Meep, on r2SCAN run on tetragonal BaMg4Si3 in P4/mmm, No. 123, gap: HSE06 finished: mask's difference in best focus between two pitches = 17.2 nm, contrast of the mask's dense lines = 93.5 %
an index that was given by hand run on rhombohedral Sr4Te3 in R-3m, No. 166, gap: HSE06 (remark: with an index that was given by hand) finished: mask's difference in best focus between two pitches = 11.6 nm, thickness for an optical density of 3 at 193 nm = 66 nm, contrast of the mask's dense lines = 94.2 %, film's refractive index n at 193 nm = 1.15, film's extinction coefficient k at 193 nm = 1.69